DFT results

When an O atom (bonded to 2 Ga and 1 Zn; 3.34 Å from the defect) at an O vacancy holding one H (charge -1; as H on metal; the missing O was bonded to 2 In and 1 Zn; nearest metals In at 1.5 Å, In at 1.8 Å, Zn at 2.1 Å, Ga at 3.3 Å and Zn at 3.5 Å) in amorphous InGaZnO4 of low density (5.24 g/cm³) is calculated with r2SCAN meta-GGA (remark: not checked against measurements; a learned potential made the glass; it may ionize in a larger cell; metals trap two of the electrons, and in HSE06 such forms are almost never as stable as charge +1; without the cell's charged background, about 0.2 eV higher per unit of positive charge; with the core hole its sign may differ), the initial-state ΔBE(O 1s) vs. the O mean in the defect-free film is 0.05 eV and the change in the atom's initial-state O 1s binding energy on introducing the defect is 0.03 eV.

We ran r2SCAN meta-GGA on an O atom (bonded to 3 Ga; 3.32 Å from the defect) at interstitial H (charge -1; as H on metal; nearest metals In at 1.7 Å, Zn at 2.7 Å, Zn at 2.9 Å, Ga at 3.3 Å and Ga at 3.8 Å) in a-InGaZnO (In:Ga:Zn = 2:3:1) (remark: not checked against measurements; a learned potential made the glass; usually not the lowest form at this charge; includes a lasting rearrangement of the glass; without the cell's charged background, about 0.2 eV higher per unit of positive charge; with the core hole its sign may differ) and found that its initial-state ΔBE(O 1s) vs. the O mean in the defect-free film is 0.28 eV and its change in the atom's initial-state O 1s binding energy on introducing the defect is -0.01 eV.

We ran r2SCAN meta-GGA on an O atom (bonded to 2 Ga and 1 Zn; 3.78 Å from the defect) at an O vacancy holding two H (charge 0; as two H on metals; the missing O was bonded to 3 Ga; nearest metals Ga at 1.9 Å, Ga at 2.1 Å, Ga at 2.6 Å, Ga at 3.0 Å and Ga at 3.4 Å) in a-Ga-Zn-O (cation ratio Ga:Zn = 5:1) (remark: not checked against measurements; a learned potential made the glass; with the core hole its sign may differ) and found that its initial-state ΔBE(O 1s) vs. the O mean in the defect-free film is 0.05 eV and its change in the atom's initial-state O 1s binding energy on introducing the defect is 0.16 eV.

When an O atom (bonded to 2 Ga and 2 Zn; 2.42 Å from the defect) at interstitial H (charge -1; as H on metal; nearest metals Ga at 1.7 Å, Zn at 1.8 Å, Ga at 2.2 Å, Zn at 3.0 Å and Ga at 3.1 Å) in a-Ga-Zn-O (cation ratio Ga:Zn = 2:1) is calculated with r2SCAN meta-GGA (remark: not checked against measurements; a learned potential made the glass; usually not the lowest form at this charge; without the cell's charged background, about 0.2 eV higher per unit of positive charge; with the core hole its sign may differ), the initial-state ΔBE(O 1s) vs. the O mean in the defect-free film is -0.42 eV and the change in the atom's initial-state O 1s binding energy on introducing the defect is -0.38 eV.

We ran r2SCAN meta-GGA on an O atom (bonded to 2 Ga; to 3 Ga without the defect; 1.52 Å from the defect) at interstitial H (charge +1; as a hydroxyl; nearest metals Ga at 2.3 Å, Ga at 2.3 Å, Ga at 2.5 Å, Ga at 2.5 Å and Ga at 3.1 Å) in Ga$_{2}$O$_{3}$ with an amorphous structure (remark: not checked against measurements; a learned potential made the glass; without the cell's charged background, about 0.2 eV higher per unit of positive charge; with the core hole its sign may differ) and found that its initial-state ΔBE(O 1s) vs. the O mean in the defect-free film is -0.41 eV and its change in the atom's initial-state O 1s binding energy on introducing the defect is 0.26 eV.

We ran r2SCAN meta-GGA on an O atom (bonded to 3 In; 2.73 Å from the defect) at interstitial H (charge -1; as a hydroxyl; nearest metals In at 2.4 Å, In at 2.5 Å, In at 2.7 Å, In at 2.9 Å and In at 2.9 Å) in amorphous In2O3 (remark: not checked against measurements; a learned potential made the glass; it may ionize in a larger cell; metals trap two of the electrons, and in HSE06 such forms are almost never as stable as charge +1; includes a lasting rearrangement of the glass; without the cell's charged background, about 0.2 eV higher per unit of positive charge; with the core hole its sign may differ) and found that its initial-state ΔBE(O 1s) vs. the O mean in the defect-free film is -0.46 eV and its change in the atom's initial-state O 1s binding energy on introducing the defect is -0.36 eV.

When an O atom (bonded to 2 In and 2 Zn; 2.61 Å from the defect) at interstitial H (charge -1; as a hydroxyl; nearest metals Zn at 2.3 Å, In at 2.5 Å, Zn at 2.5 Å, In at 2.7 Å and In at 3.0 Å) in a-InGaZnO (In:Ga:Zn = 3:1:1) is calculated with r2SCAN meta-GGA (remark: not checked against measurements; a learned potential made the glass; metals trap two of the electrons, and in HSE06 such forms are almost never as stable as charge +1; without the cell's charged background, about 0.2 eV higher per unit of positive charge; with the core hole its sign may differ), the initial-state ΔBE(O 1s) vs. the O mean in the defect-free film is -0.26 eV and the change in the atom's initial-state O 1s binding energy on introducing the defect is -0.18 eV.

We ran r2SCAN meta-GGA on an O atom (bonded to 3 Zn; 2.36 Å from the defect) at interstitial H (charge -1; as a hydroxyl; nearest metals Ga at 2.4 Å, Zn at 2.6 Å, Zn at 2.7 Å, Zn at 2.8 Å and Zn at 2.8 Å) in a-Ga-Zn-O (cation ratio Ga:Zn = 1:5) (remark: not checked against measurements; a learned potential made the glass; metals trap two of the electrons, and in HSE06 such forms are almost never as stable as charge +1; includes a lasting rearrangement of the glass; without the cell's charged background, about 0.2 eV higher per unit of positive charge; with the core hole its sign may differ) and found that its initial-state ΔBE(O 1s) vs. the O mean in the defect-free film is -0.38 eV and its change in the atom's initial-state O 1s binding energy on introducing the defect is 0.13 eV.

When an O atom (bonded to 1 In and 2 Ga; 2.79 Å from the defect) at interstitial H (charge -1; as H on metal; nearest metals Ga at 1.7 Å, In at 1.9 Å, Ga at 3.1 Å, Ga at 3.2 Å and In at 3.2 Å) in a-In-Ga-O (cation ratio In:Ga = 1:2) is calculated with r2SCAN meta-GGA (remark: not checked against measurements; a learned potential made the glass; usually not the lowest form at this charge; includes a lasting rearrangement of the glass; without the cell's charged background, about 0.2 eV higher per unit of positive charge; with the core hole its sign may differ), the initial-state ΔBE(O 1s) vs. the O mean in the defect-free film is -0.20 eV and the change in the atom's initial-state O 1s binding energy on introducing the defect is 0.06 eV.

When an O atom (bonded to 2 In and 2 Ga; 3.93 Å from the defect) at interstitial H (charge -1; as a hydroxyl; nearest metals In at 2.5 Å, Ga at 2.7 Å, In at 2.8 Å, In at 2.8 Å and Ga at 2.9 Å) in a-In-Ga-O (cation ratio In:Ga = 2:1) is calculated with r2SCAN meta-GGA (remark: not checked against measurements; a learned potential made the glass; it may ionize in a larger cell; metals trap two of the electrons, and in HSE06 such forms are almost never as stable as charge +1; includes a lasting rearrangement of the glass; without the cell's charged background, about 0.2 eV higher per unit of positive charge; with the core hole its sign may differ), the initial-state ΔBE(O 1s) vs. the O mean in the defect-free film is -0.22 eV and the change in the atom's initial-state O 1s binding energy on introducing the defect is 0.03 eV.

When an O atom (bonded to 4 Zn; 2.79 Å from the defect) at interstitial H (charge -1; as H on metal; nearest metals Zn at 1.6 Å, Zn at 1.7 Å, Zn at 2.0 Å, Zn at 2.6 Å and Zn at 3.4 Å) in a-In-Zn-O (cation ratio In:Zn = 1:3) is calculated with r2SCAN meta-GGA (remark: not checked against measurements; a learned potential made the glass; usually not the lowest form at this charge; without the cell's charged background, about 0.2 eV higher per unit of positive charge; with the core hole its sign may differ), the initial-state ΔBE(O 1s) vs. the O mean in the defect-free film is 0.25 eV and the change in the atom's initial-state O 1s binding energy on introducing the defect is 0.22 eV.

When an O atom (bonded to 4 Zn; 2.67 Å from the defect) at interstitial H (charge -1; as a hydroxyl; nearest metals Zn at 2.4 Å, Zn at 2.4 Å, Zn at 2.4 Å, Zn at 2.6 Å and Zn at 2.7 Å) in a-In-Zn-O (cation ratio In:Zn = 1:5) is calculated with r2SCAN meta-GGA (remark: not checked against measurements; a learned potential made the glass; metals trap two of the electrons, and in HSE06 such forms are almost never as stable as charge +1; includes a lasting rearrangement of the glass; without the cell's charged background, about 0.2 eV higher per unit of positive charge; with the core hole its sign may differ), the initial-state ΔBE(O 1s) vs. the O mean in the defect-free film is -0.18 eV and the change in the atom's initial-state O 1s binding energy on introducing the defect is 0.34 eV.

We ran r2SCAN meta-GGA on an O atom (of a hydroxyl; neighbours In at 2.17 Å (which has 5 O), In at 2.26 Å (6 O), Zn at 2.26 Å (5 O); H at 0.971 Å; 0.97 Å from the defect) at interstitial H (charge +1; as a hydroxyl; nearest metals In at 2.6 Å, Zn at 2.7 Å, In at 2.8 Å, Zn at 2.9 Å and In at 3.0 Å) in amorphous In-Ga-Zn oxide (In:Ga:Zn = 1:2:1) (remark: not checked against measurements; a learned potential made the glass; without the cell's charged background, about 0.2 eV higher per unit of positive charge; with the core hole its sign may differ) and found that its initial-state ΔBE(O 1s) vs. the O mean in the defect-free film is 1.00 eV and its change in the atom's initial-state O 1s binding energy on introducing the defect is 1.59 eV.

We ran r2SCAN meta-GGA on an O atom (bonded to 2 In and 1 Zn; to 2 In and 2 Zn without the defect; 3.09 Å from the defect) at an O vacancy (charge +2; the missing O was bonded to 2 In and 2 Zn; nearest metals In at 2.3 Å, In at 2.5 Å, Zn at 2.5 Å, Zn at 2.7 Å and Zn at 2.8 Å) in a-InGaZnO (In:Ga:Zn = 5:1:3) (remark: not checked against measurements; a learned potential made the glass; includes a lasting rearrangement of the glass; without the cell's charged background, about 0.2 eV higher per unit of positive charge; with the core hole its sign may differ) and found that its initial-state ΔBE(O 1s) vs. the O mean in the defect-free film is -0.52 eV and its change in the atom's initial-state O 1s binding energy on introducing the defect is -0.42 eV.

When an O atom (bonded to 3 Ga; 2.94 Å from the defect) at interstitial H (charge +1; as a hydroxyl; nearest metals Zn at 2.3 Å, Ga at 2.6 Å, Ga at 2.6 Å, Zn at 2.6 Å and Zn at 2.7 Å) in a-Ga-Zn-O (cation ratio Ga:Zn = 1:1) is calculated with r2SCAN meta-GGA (remark: not checked against measurements; a learned potential made the glass; without the cell's charged background, about 0.2 eV higher per unit of positive charge; with the core hole its sign may differ), the initial-state ΔBE(O 1s) vs. the O mean in the defect-free film is 0.57 eV and the change in the atom's initial-state O 1s binding energy on introducing the defect is 0.10 eV.

When an O atom (bonded to 2 Ga and 2 Zn; to 2 Ga and 1 Zn without the defect; 3.39 Å from the defect) at an O vacancy holding one H (charge -1; as H on metal; the missing O was bonded to 2 Ga and 2 Zn; nearest metals Zn at 1.3 Å, Ga at 1.9 Å, Ga at 2.4 Å, Zn at 2.5 Å and Zn at 2.9 Å) in a-InGaZnO (In:Ga:Zn = 1:1:4) is calculated with r2SCAN meta-GGA (remark: not checked against measurements; a learned potential made the glass; metals trap two of the electrons, and in HSE06 such forms are almost never as stable as charge +1; without the cell's charged background, about 0.2 eV higher per unit of positive charge; with the core hole its sign may differ), the initial-state ΔBE(O 1s) vs. the O mean in the defect-free film is 0.45 eV and the change in the atom's initial-state O 1s binding energy on introducing the defect is 0.07 eV.